MnFeCo2Ni4 (space group P-4m2, tetragonal), Cu substitutional on Mn (Cu_{Mn}), substitution level 1/4
functional: DFT (PBEsol)
average DOS within approximately ±0.4 eV of the Fermi level: 1.140 states/eV per atom
DOS spin polarization near E_F: -16.36 %
cell spin magnetic moment: 39.91 μB
highest spin moment of any atom: 2.810 μB

Ti4InGeN2 (space group P-6m2, hexagonal)
functional: DFT (r2SCAN)
average DOS within approximately ±0.4 eV of the Fermi level: 0.530 states/eV per atom

YAgIn5 (space group P4/mmm, tetragonal), Al substitutional on In (Al_{In}) (12-fold site), 5% Al-doped
functional: optPBE-vdW
average DOS within approximately ±0.4 eV of the Fermi level: 0.429 states/eV per atom

AgCuTl2Cl6 (space group I4/mmm, tetragonal), Pb substitutional on Tl (Pb_{Tl}), substitution level 1/8
functional: hybrid DFT (HSE06)
average DOS within approximately ±0.4 eV of the Fermi level: 0.224 states/eV per atom

Ta5Nb5C2N3 (space group P3m1)
functional: r2SCAN+rVV10
average DOS within approximately ±0.4 eV of the Fermi level: 0.390 states/eV per atom

HfPd3 (space group Pm-3m, cubic)
functional: MS-PBEl
remark: doubtful
average DOS within approximately ±0.4 eV of the Fermi level: 0.402 states/eV per atom

Sr4TiRuO8 (space group Cmmm, orthorhombic)
functional: DFT (PBEsol)
average DOS within approximately ±0.4 eV of the Fermi level: 0.266 states/eV per atom
DOS spin polarization near E_F: -86.18 %
alloy formation enthalpy from the I4/mmm parent compounds Sr2TiO4 and Sr2RuO4: -0.520 meV/atom

Zr4CuAs (space group P4/mcc, tetragonal), Pd substitutional on Cu (Pd_{Cu}), substitution level 1/4
functional: GAM
average DOS within approximately ±0.4 eV of the Fermi level: 0.894 states/eV per atom

Rh (metallic rhodium) (space group Fm-3m, cubic), vanadium at a substitutional site, 3.7% V-doped
functional: vdW-DF3-opt2
average DOS within approximately ±0.4 eV of the Fermi level: 1.269 states/eV per atom

Rh3CuGa4 (space group C2/m, monoclinic)
functional: HSE12s
average DOS within approximately ±0.4 eV of the Fermi level: 0.210 states/eV per atom

Mg2LaAg (space group F-43m, cubic), neutral Mg monovacancy (V_{Mg}) (next to 4 Ag and 4 Mg), simulation box of 64 atoms
functional: DFT (PBEsol)
average DOS within approximately ±0.4 eV of the Fermi level: 0.629 states/eV per atom

Sr3Al2SnO9 (space group P-3m1, trigonal)
functional: hybrid DFT (HSE06)
remark: doubtful: the average over energy may be far from the value at the Fermi level itself, and can even change the other way
average DOS within approximately ±0.4 eV of the Fermi level: 0.430 states/eV per atom